{"formula": "PtPd2Ge2", "sg": "Cmc21, no. 36", "xc": "DFT (r2SCAN)", "hyperbolic bandwidth [eV]": 0.00, "average imaginary part of the interband relative permittivity (800–2500 nm)": 42}